First-principles data

* Fe4NiAl5 (space group P4/mmm), (110) surface plane, film thickness 4.0 Å: EAM (force field) surface energy 1.21 J/m²
* PdAuCuSn2 (space group P3m1), (11-20) surface plane, film thickness 4.4 Å: DFT-HSE06 (remark: doubtful: it includes the strain energy of another functional's geometry) surface energy 0.67 J/m²
* SrPtSb (space group P-6m2), (11-20) surface plane, film thickness 11.3 Å: DFT-PBEsol surface energy 0.96 J/m²
* RbKCaH4 (space group I4mm), (100) surface plane, film thickness 4.4 Å: DFT (LDA) (remark: doubtful: it includes the strain energy of another functional's geometry) surface energy 0.36 J/m²
* Ca2BiAs (space group P4/mmm), (110) surface plane, film thickness 12.5 Å: PET-OMat-S (machine-learned potential) surface energy 0.41 J/m²
* Hf3Mn2Ag (space group P4/mmm), (110) surface plane, film thickness 4.4 Å: DFT-PBEsol surface energy 1.98 J/m²
* TiCu2 (space group Cmcm), (010) surface, 11.3 Å film: DFT (LDA) (remark: doubtful: it includes the strain energy of another functional's geometry) surface energy 1.97 J/m²
* ScZrTaO6 (space group P42nm), (100) surface plane, film thickness 9.6 Å: WC (remark: doubtful: it includes the strain energy of another functional's geometry) surface energy 1.25 J/m²
* ScTiP (space group P4/nmm), (001) surface plane, film thickness 14.1 Å: DFT-HSE06 (remark: doubtful: it includes the strain energy of another functional's geometry) surface energy 1.26 J/m²
* Rh2CoSe6 (space group C2/m), (110) surface, 14.3 Å film: HISS (remark: doubtful: it includes the strain energy of another functional's geometry) surface energy 1.27 J/m²
* CsAuC2 (space group P4/mmm), (110) surface, 6.7 Å film: DFT-HSE06 surface energy 0.11 J/m²
* SrCuCo2F8 (space group Cmmm), (100) surface, 10.2 Å film: DFT-PBEsol surface energy 0.56 J/m²
* CoNiCu6 (space group P3m1), (11-20) surface plane, film thickness 5.0 Å: DFT-HSE06 (remark: doubtful: it includes the strain energy of another functional's geometry) surface energy 1.57 J/m²
* Bi2Se2Te (space group Immm), (100) surface plane, film thickness 8.5 Å: CHGNet 0.3.0 (machine-learned potential) surface energy 0.17 J/m²
* Mg2RuGa (space group P63/mmc), (10-10) surface plane, film thickness 11.2 Å: optB88-vdW (remark: doubtful: it includes the strain energy of another functional's geometry) surface energy 1.57 J/m²
* V2HfMoO8 (space group Cmm2), (100) surface plane, film thickness 9.8 Å: DFT-HSE06 (remark: doubtful: it includes the strain energy of another functional's geometry) surface energy 0.80 J/m²
* PbSn2Te3 (space group Immm), (010) surface plane, film thickness 12.7 Å: SCAN+rVV10 (remark: doubtful: it includes the strain energy of another functional's geometry) surface energy 0.27 J/m²
* TaIrCo (space group P63/mmc), (10-10) surface plane, film thickness 14.6 Å: vdW-DF-cx (remark: doubtful: it includes the strain energy of another functional's geometry) surface energy 3.03 J/m²
* NiAlNO (space group P4/nmm), (100) surface plane, film thickness 7.1 Å: DFT-r2SCAN surface energy 0.96 J/m²
* ZrTa2C3 (space group I4/mmm), (001) surface plane, film thickness 20.3 Å: DFT-PBEsol surface energy 1.87 J/m²
* ScAuAg (space group I4mm), (110) surface plane, film thickness 12.4 Å: DFT-r2SCAN surface energy 1.22 J/m²
* rutile VO2 (space group P42/mnm), (110) surface plane, film thickness 6.4 Å: MACE-MPA-0 (machine-learned potential) surface energy 0.48 J/m²
* CsBaIrH6 (space group F-43m), (110) surface plane, film thickness 8.8 Å: DFT-r2SCAN surface energy 0.28 J/m²
* CaMnIrGe2 (space group I-4m2), (100) surface plane, film thickness 6.0 Å: DFT (LDA) (remark: doubtful: it includes the strain energy of another functional's geometry) surface energy 1.81 J/m²
* Mn2Co4Ga2C (space group I4/mmm), (101) surface, 4.2 Å film: PET-OMat-S (machine-learned potential) surface energy 1.78 J/m²
* YRuRhSn (space group F-43m), (110) surface plane, film thickness 6.9 Å: PET-MAD-S 1.6 (machine-learned potential) surface energy 1.47 J/m²
* HT-TiPtGe (space group Pnma), (001) surface, 11.2 Å film: DFT-PBEsol surface energy 2.18 J/m²
* Ni7Cu3 (space group C2/m), (100) surface plane, film thickness 12.3 Å: PET-OMat-S (machine-learned potential) surface energy 2.20 J/m²
* ordered In0.8Ga0.2P (space group I-4m2), (100) surface plane, film thickness 8.2 Å: vdW-DF2 (remark: doubtful: it includes the strain energy of another functional's geometry) surface energy 0.62 J/m²
* Ti3MoCo2 (space group P4/mmm), (101) surface plane, film thickness 5.7 Å: r2SCAN+rVV10 surface energy 3.01 J/m²
* CaTaN2 (space group R-3m), (10-10) surface plane, film thickness 5.4 Å: DFT-HSE06 (remark: doubtful: it includes the strain energy of another functional's geometry) surface energy 1.93 J/m²
* Sc2Te3 (space group C2/c), (010) surface, 18.3 Å film: DFT-HSE06 surface energy 0.31 J/m²